- CrAl3O6 [R3]: PBE+U largest single-site spin moment (m_max) 2.930 Bohr magnetons
- strontium nickel cadmium oxide (Sr2Ni7Cd3O14) [C2/m]: r2SCAN meta-GGA largest single-site spin moment (m_max) 0.940 Bohr magnetons
- lithium thallium manganese oxide (LiTlMn4O10) [Pm]: r2SCAN meta-GGA largest single-site spin moment (m_max) 3.620 Bohr magnetons
- cerium yttrium lutetium oxide (Ce2YLuO6) [P3m1]: DFT (PBEsol) largest single-site spin moment (m_max) 0.886 Bohr magnetons